HfO$_{2}$(001) (monoclinic, hydroxylated, bridging OH at 7.6 nm⁻²), surface Hf atom (bonded to 6 O, and to Cl of the adsorbate; 1.1 Å below the adsorbate-free surface's top heavy atom; one of 2 alike) beside reacted AlCl3 (split into AlCl2 (on Hf and O) and Cl (on Hf)), adsorbed at an areal density of 0.95/nm² / PBEsol ΔSCF on r2SCAN+rVV10 geometries (remark: its lab check passed, but had no case like this; its calibration, in a metal, may not carry over; other products may be lower; less sure for a transition metal in a compound) / Hf 4f7/2 BE (vs. E$_{vac}$ of the adsorbate-free surface, one-point calibration to experiment): 20.97 eV